DFT results

* monoclinic Tl2ThCl6 in P21/c: r2SCAN+rVV10 nearest neighbours (Th–Cl) 2.68 Å, nearest neighbours (Tl–Cl) 3.19 Å